{"compound": "Y4Ti4Si3Ge", "space_group": "I4mm", "method": "vdW-DF3-opt1", "formation enthalpy [eV per atom]": -0.71}
{"compound": "VMo₂", "space_group": "P-3m1, #164", "method": "TASK", "density of electronic states g(E) within roughly 0.2 eV on either side of the Fermi level [states/eV per atom]": 0.517, "Fermi-surface average of vF [10⁵ m/s]": 6.706}
{"compound": "Ir₂CuAl", "space_group": "P4/mmm, #123", "method": "DFT (PBEsol)", "direction-averaged ρλ [10⁻¹⁶ Ω m²]": 7.894, "ab-plane ρ × λ [10⁻¹⁶ Ω m²]": 7.969, "(ρλ)_c [10⁻¹⁶ Ω m²]": 7.748, "Poisson's ratio (Hill)": 0.317, "polycrystalline longitudinal elastic wave velocity vl [km s⁻¹]": 5.141, "polycrystalline transverse sound velocity [km s⁻¹]": 2.661}
{"compound": "Al₃AsSb₂", "space_group": "P3m1, #156", "method": "DFT (LDA)", "electron effective mass m* [m_e]": 0.09}
{"compound": "IrRuGe", "space_group": "P-62m", "method": "SevenNet-l3i5 (machine-learned potential)", "remark": "doubtful: the cell is unstable against strain in DFT", "Hill-averaged shear modulus GH [GPa]": 44.07, "modulus of elasticity (Hill average) [GPa]": 124.3, "C11 [GPa]": 287.4, "C12 [GPa]": 214.3, "C13 [GPa]": 204.1, "C33 [GPa]": 261.6}
{"compound": "Ta₃MoGeP₃", "space_group": "Amm2, #38", "method": "DFT (PBEsol)", "calculated bandgap energy [eV]": 0.00}
{"compound": "ordered Sn₀.₂₅Ge₀.₅Si₀.₂₅Se₂", "space_group": "P-4, #81", "method": "DFT (PBEsol)", "cell parameter a [Å]": 5.823, "lattice constant c [Å]": 9.731, "volumetric mass density [g/cm³]": 4.650, "average nearest-neighbour interatomic distance [Å]": 2.349}
{"compound": "In₅N₂PAs₂", "space_group": "R3m, #160", "system": "(0001) plane strained biaxially by +2.4%", "method": "HISS", "density of electronic states g(E) within roughly 0.2 eV on either side of the Fermi level [states/eV per atom]": 0.044, "E(ε) − E(0) [meV per atom]": 11.80, "direction-averaged in-plane stress σip (positive for tension) [GPa]": 3.518}
{"compound": "CuAl₂BiSe₂", "space_group": "I-4m2, #119", "method": "PBEsol+D3(BJ)", "remark": "doubtful: it includes the strain energy of another functional's geometry", "formation enthalpy [eV per atom]": -0.20}
{"compound": "Sc₃Pd₂Zn", "space_group": "P4/mmm, #123", "method": "hybrid DFT (HSE06)", "formation enthalpy [eV per atom]": -0.84}
{"compound": "ordered In₀.₂₅Al₀.₇₅N", "space_group": "Amm2, #38", "system": "(001) plane strained biaxially by +1.5%", "method": "DFT (PBEsol)", "remark": "without LO-TO splitting", "top zone-centre optical mode [1/cm]": 724}
{"compound": "IrRhPt4Al4", "space_group": "C2/m", "method": "DFT (r2SCAN)", "mean bond length at the Rh site for 6-fold coordination [Å]": 2.540, "mean bond length at the Ir site for 6-fold coordination [Å]": 2.543}